Formula	Space group	Case	Theory	Work function [eV]
Mn3B4	Immm	(101) surface	r²SCAN	4.75
ScZrFe₄(100) slab	No. 216	-	r²SCAN	3.52
HoPtAu	P-62m	(10-10) surface	r²SCAN	3.34
TiNb₄Te₈(101̄0) slab	No. 194	-	r2SCAN+rVV10	4.54
RuRe₂O₆(101) slab	No. 60	-	r²SCAN	5.61
Mn₄Pd₃Pt(112) slab	No. 139	-	r²SCAN	4.19
Ni₉Ge(131) slab	No. 65	-	r²SCAN	4.62
Cr₃CAs(130) slab	No. 63	-	r²SCAN	4.50
Zr₂TiN₂(101) slab	No. 12	-	r²SCAN	2.58
Hf2Ti5	R-3m	(10-17) surface	r²SCAN	3.26
Mn₂NbSb(211) slab	No. 139	-	r²SCAN	4.35
TaFe3	Cmcm	(001) surface	r²SCAN	4.86